Computed values

With r2SCAN+rVV10, we obtain for single Cd atom on free-standing graphene with a six-atom vacancy (one ring removed) whose 6 edge atoms are each terminated by one F (at the transition state for passing through) an absolute out-of-plane displacement from the sheet mid-plane of 0.36 Å, an atoms-in-molecules (AIM) charge on Cd of 1.18 e, a site-projected moment of Cd (Hirshfeld scheme) of 0.00 μ_B, a total magnetization of 0.0 μ_B, a nearest-neighbor Cd–C distance of 2.10 Å and a distortion energy of the sheet of 4.46 eV. With r2SCAN+rVV10, we obtain for a single Br atom on free-standing monolayer h-BN with a four-atom hole (one N and its three neighbours) whose 6 edge atoms are each terminated by one H (at its deepest site) a distance from the centre plane of the sheet of 2.53 Å, a partial charge on Br (Bader) of -0.32 e, a Br magnetic moment integrated in the PAW sphere of 0.42 μ_B, a nearest-neighbour Br(guest)–H(sheet) separation of 2.35 Å, a nearest-neighbour Br(guest)–N(sheet) separation of 2.77 Å and a nearest-neighbour Br(guest)–B(sheet) separation of 2.98 Å. With r2SCAN+rVV10, we obtain for a single S atom on suspended monolayer h-BN with a tetravacancy formed by removing one N and its three nearest neighbours, its 6 edge atoms substituted by O (where it lands) a distance from the centre plane of the sheet of 2.25 Å, a partial charge on S (Bader) of 0.00 e, a S magnetic moment integrated in the PAW sphere of 1.13 μ_B, a nearest-neighbour S(guest)–O(sheet) separation of 3.26 Å, a nearest-neighbour S(guest)–B(sheet) separation of 3.50 Å and a maximum atomic displacement in the sheet of 0.13 Å. With r2SCAN+rVV10, we obtain for one Se atom on free-standing graphene with a single C vacancy whose 3 rim atoms are replaced by N (at the transition state for passing through) (remark: bonds of the sheet break open) a distance from the centre plane of the sheet of 0.07 Å, a partial charge on Se (Bader) of 0.89 e, a Se magnetic moment integrated in the PAW sphere of 0.00 μ_B, a nearest-neighbour Se(guest)–C(sheet) separation of 1.86 Å, a nearest-neighbour Se(guest)–N(sheet) separation of 1.92 Å and a maximum atomic displacement in the sheet of 2.27 Å.